{"compound": "Ir5Fe", "space_group": "Cm, no. 8", "method": "r2SCAN", "shear modulus [GPa]": 147, "tensile modulus [GPa]": 384, "Poisson ratio": 0.31, "volumetric mass density [g/cm^3]": 20.2, "bulk modulus −V(∂P/∂V) [GPa]": 329, "universal elastic anisotropy (AU)": 0.33}
{"compound": "La2Pd4AlSn", "space_group": "P-3m1", "method": "r2SCAN", "shear modulus [GPa]": 30.0, "tensile modulus [GPa]": 80.9, "Poisson ratio": 0.35, "volumetric mass density [g/cm^3]": 8.19, "bulk modulus −V(∂P/∂V) [GPa]": 86.4, "universal elastic anisotropy (AU)": 0.13}
{"compound": "Ga2CoMn3V2", "space_group": "R3m, no. 160", "method": "r2SCAN", "shear modulus [GPa]": 54.4, "tensile modulus [GPa]": 141, "Poisson ratio": 0.29, "volumetric mass density [g/cm^3]": 7.22, "bulk modulus −V(∂P/∂V) [GPa]": 113, "universal elastic anisotropy (AU)": 5.0}
{"compound": "AlGaMgTe4", "space_group": "I-4, no. 82", "method": "r²SCAN+rVV10", "shear modulus [GPa]": 17.4, "tensile modulus [GPa]": 44.1, "Poisson ratio": 0.27, "volumetric mass density [g/cm^3]": 4.68, "bulk modulus −V(∂P/∂V) [GPa]": 32.0, "universal elastic anisotropy (AU)": 1.1}
{"compound": "Ti2Y2O5Te2", "space_group": "I4/mmm, no. 139", "method": "r²SCAN+rVV10", "shear modulus [GPa]": 35.8, "tensile modulus [GPa]": 89.7, "Poisson ratio": 0.25, "volumetric mass density [g/cm^3]": 5.14, "bulk modulus −V(∂P/∂V) [GPa]": 49.5, "universal elastic anisotropy (AU)": 2.2}
{"compound": "Rh5Sb", "space_group": "Cmmm", "method": "r2SCAN", "shear modulus [GPa]": 101, "tensile modulus [GPa]": 266, "Poisson ratio": 0.32, "volumetric mass density [g/cm^3]": 12, "bulk modulus −V(∂P/∂V) [GPa]": 243, "universal elastic anisotropy (AU)": 0.37}
{"compound": "SrBa2F6", "space_group": "Immm, no. 71", "method": "r2SCAN", "shear modulus [GPa]": 27.7, "tensile modulus [GPa]": 72.7, "Poisson ratio": 0.31, "volumetric mass density [g/cm^3]": 4.74, "bulk modulus −V(∂P/∂V) [GPa]": 64.9, "universal elastic anisotropy (AU)": 0.00}
{"compound": "SnCsBO3", "space_group": "P2_13, no. 198", "method": "r2SCAN", "shear modulus [GPa]": 6.7, "tensile modulus [GPa]": 18.3, "Poisson ratio": 0.37, "volumetric mass density [g/cm^3]": 4.06, "bulk modulus −V(∂P/∂V) [GPa]": 23.7, "universal elastic anisotropy (AU)": 0.50}
{"compound": "MnMgLaSi2", "space_group": "I-4m2, no. 119", "method": "r2SCAN", "shear modulus [GPa]": 62.8, "tensile modulus [GPa]": 149, "Poisson ratio": 0.18, "volumetric mass density [g/cm^3]": 4.56, "bulk modulus −V(∂P/∂V) [GPa]": 78.3, "universal elastic anisotropy (AU)": 0.11}
{"compound": "Zr2AgS4", "space_group": "Fd-3m, no. 227", "method": "r2SCAN", "shear modulus [GPa]": 20.3, "tensile modulus [GPa]": 56.2, "Poisson ratio": 0.39, "volumetric mass density [g/cm^3]": 4.51, "bulk modulus −V(∂P/∂V) [GPa]": 81.7, "universal elastic anisotropy (AU)": 0.28}
{"compound": "V3Zn4", "space_group": "P21/m", "method": "r2SCAN", "shear modulus [GPa]": 53.9, "tensile modulus [GPa]": 140, "Poisson ratio": 0.30, "volumetric mass density [g/cm^3]": 7.08, "bulk modulus −V(∂P/∂V) [GPa]": 115, "universal elastic anisotropy (AU)": 2.5}
{"compound": "Sr2BaF", "space_group": "Fd-3m, no. 227", "method": "r²SCAN+rVV10", "shear modulus [GPa]": 11.5, "tensile modulus [GPa]": 28.9, "Poisson ratio": 0.26, "volumetric mass density [g/cm^3]": 3.02, "bulk modulus −V(∂P/∂V) [GPa]": 19.8, "universal elastic anisotropy (AU)": 0.00}
{"compound": "BaNiGe3", "space_group": "Cmcm", "method": "r2SCAN", "shear modulus [GPa]": 41.6, "tensile modulus [GPa]": 105, "Poisson ratio": 0.26, "volumetric mass density [g/cm^3]": 6.71, "bulk modulus −V(∂P/∂V) [GPa]": 71.1, "universal elastic anisotropy (AU)": 0.33}
{"compound": "Pd2Sr2Ba", "space_group": "Cmc2_1, no. 36", "method": "r²SCAN+rVV10", "shear modulus [GPa]": 10.4, "tensile modulus [GPa]": 27.5, "Poisson ratio": 0.33, "volumetric mass density [g/cm^3]": 5.18, "bulk modulus −V(∂P/∂V) [GPa]": 26.3, "universal elastic anisotropy (AU)": 2.0}
{"compound": "La2Pd3AgGe4", "space_group": "P-4m2", "method": "r2SCAN", "shear modulus [GPa]": 42.4, "tensile modulus [GPa]": 113, "Poisson ratio": 0.33, "volumetric mass density [g/cm^3]": 8.34, "bulk modulus −V(∂P/∂V) [GPa]": 110, "universal elastic anisotropy (AU)": 0.47}
{"compound": "InRuNbMg", "space_group": "F-43m, no. 216", "method": "r2SCAN", "shear modulus [GPa]": 50.0, "tensile modulus [GPa]": 135, "Poisson ratio": 0.35, "volumetric mass density [g/cm^3]": 8.21, "bulk modulus −V(∂P/∂V) [GPa]": 152, "universal elastic anisotropy (AU)": 1.2}
{"compound": "Au3PtZr2", "space_group": "P4mm, no. 99", "method": "r2SCAN", "shear modulus [GPa]": 61.9, "tensile modulus [GPa]": 166, "Poisson ratio": 0.34, "volumetric mass density [g/cm^3]": 14.6, "bulk modulus −V(∂P/∂V) [GPa]": 171, "universal elastic anisotropy (AU)": 1.6}
{"compound": "ZnPtIrMg", "space_group": "F-43m, no. 216", "method": "r2SCAN", "shear modulus [GPa]": 82.8, "tensile modulus [GPa]": 216, "Poisson ratio": 0.30, "volumetric mass density [g/cm^3]": 13.9, "bulk modulus −V(∂P/∂V) [GPa]": 182, "universal elastic anisotropy (AU)": 0.78}
{"compound": "Y2RuGe", "space_group": "Amm2", "method": "r2SCAN", "shear modulus [GPa]": 33.5, "tensile modulus [GPa]": 89.4, "Poisson ratio": 0.33, "volumetric mass density [g/cm^3]": 6.58, "bulk modulus −V(∂P/∂V) [GPa]": 89.6, "universal elastic anisotropy (AU)": 0.99}
{"compound": "La3NSe3", "space_group": "Pnma, no. 62", "method": "r²SCAN+rVV10", "shear modulus [GPa]": 26.5, "tensile modulus [GPa]": 67.9, "Poisson ratio": 0.28, "volumetric mass density [g/cm^3]": 6.02, "bulk modulus −V(∂P/∂V) [GPa]": 46.6, "universal elastic anisotropy (AU)": 0.85}
{"compound": "NiCu2Ge", "space_group": "I4/mmm, no. 139", "method": "r2SCAN", "shear modulus [GPa]": 49.1, "tensile modulus [GPa]": 134, "Poisson ratio": 0.37, "volumetric mass density [g/cm^3]": 9.06, "bulk modulus −V(∂P/∂V) [GPa]": 166, "universal elastic anisotropy (AU)": 2.5}
{"compound": "Y2LaNa3Se6", "space_group": "C2/m, no. 12", "method": "r²SCAN+rVV10", "shear modulus [GPa]": 27.2, "tensile modulus [GPa]": 67.0, "Poisson ratio": 0.23, "volumetric mass density [g/cm^3]": 4.55, "bulk modulus −V(∂P/∂V) [GPa]": 40.8, "universal elastic anisotropy (AU)": 0.40}
{"compound": "Au3Pd4YO12", "space_group": "Im-3, no. 204", "method": "r2SCAN", "shear modulus [GPa]": 51.0, "tensile modulus [GPa]": 141, "Poisson ratio": 0.39, "volumetric mass density [g/cm^3]": 9.41, "bulk modulus −V(∂P/∂V) [GPa]": 207, "universal elastic anisotropy (AU)": 0.41}
{"compound": "Zn2Cu2Ca3Si4", "space_group": "Immm, no. 71", "method": "r2SCAN", "shear modulus [GPa]": 47.2, "tensile modulus [GPa]": 117, "Poisson ratio": 0.24, "volumetric mass density [g/cm^3]": 3.95, "bulk modulus −V(∂P/∂V) [GPa]": 72.5, "universal elastic anisotropy (AU)": 0.40}
{"compound": "Ge2Se3", "space_group": "R-3m", "measured": "Ge2Se3 (amorphous): shear modulus = 8.86 GPa (glass, listed for glass transition range), Poisson's ratio = 0.258 (glass)", "method": "r²SCAN+rVV10", "shear modulus [GPa]": 12.6, "tensile modulus [GPa]": 34.2, "Poisson ratio": 0.36, "volumetric mass density [g/cm^3]": 5.74, "bulk modulus −V(∂P/∂V) [GPa]": 36.2, "universal elastic anisotropy (AU)": 4.9}
{"compound": "PtPd6Mg", "space_group": "Fm-3m, no. 225", "method": "r2SCAN", "shear modulus [GPa]": 53.1, "tensile modulus [GPa]": 145, "Poisson ratio": 0.37, "volumetric mass density [g/cm^3]": 11.9, "bulk modulus −V(∂P/∂V) [GPa]": 179, "universal elastic anisotropy (AU)": 1.3}
{"compound": "Zn5Pt6Pd", "space_group": "Immm, no. 71", "method": "r2SCAN", "shear modulus [GPa]": 65.0, "tensile modulus [GPa]": 176, "Poisson ratio": 0.35, "volumetric mass density [g/cm^3]": 15.5, "bulk modulus −V(∂P/∂V) [GPa]": 200, "universal elastic anisotropy (AU)": 0.83}
{"compound": "Ga2CaSe2S2", "space_group": "Cccm, no. 66", "method": "r2SCAN", "shear modulus [GPa]": 16.6, "tensile modulus [GPa]": 43.7, "Poisson ratio": 0.31, "volumetric mass density [g/cm^3]": 3.98, "bulk modulus −V(∂P/∂V) [GPa]": 37.5, "universal elastic anisotropy (AU)": 6.2}
{"compound": "Y2O2CN2", "space_group": "P-3m1, no. 164", "method": "r2SCAN", "shear modulus [GPa]": 28.1, "tensile modulus [GPa]": 78.7, "Poisson ratio": 0.40, "volumetric mass density [g/cm^3]": 4.26, "bulk modulus −V(∂P/∂V) [GPa]": 129, "universal elastic anisotropy (AU)": 5.2}
{"compound": "Nd2Re3B6", "space_group": "C2/c", "method": "r2SCAN", "shear modulus [GPa]": 129, "tensile modulus [GPa]": 324, "Poisson ratio": 0.26, "volumetric mass density [g/cm^3]": 11.1, "bulk modulus −V(∂P/∂V) [GPa]": 225, "universal elastic anisotropy (AU)": 0.12}
{"compound": "LiFeH2P2O6", "space_group": "I-42d, no. 122", "method": "r²SCAN+U", "shear modulus [GPa]": 28.0, "tensile modulus [GPa]": 71.1, "Poisson ratio": 0.27, "volumetric mass density [g/cm^3]": 2.64, "bulk modulus −V(∂P/∂V) [GPa]": 49.7, "universal elastic anisotropy (AU)": 1.7}
{"compound": "Pd2MgCa3", "space_group": "Immm, no. 71", "method": "r2SCAN", "shear modulus [GPa]": 19.0, "tensile modulus [GPa]": 49.7, "Poisson ratio": 0.31, "volumetric mass density [g/cm^3]": 3.93, "bulk modulus −V(∂P/∂V) [GPa]": 43.1, "universal elastic anisotropy (AU)": 0.68}